First-principles data

## tetragonal Hf2TaAu [#123]
optB88-vdW results
remark: doubtful: it includes the strain energy of another functional's geometry
enthalpy of formation: -0.27 eV/atom

## rhombohedral Hf3Si4C7 [#160]
MACE-MPA-0 (machine-learned potential) results
enthalpy of formation: -0.06 eV/atom